Q: What does WC give for Ge4HfSi4Ti2V [No. 21] (remark: doubtful: it includes the strain energy of another functional's geometry)?
A: The excess enthalpy over a mechanical mixture of F222 TiVGe2Si2 and F222 TiHfGe2Si2 is -3.348 meV per atom.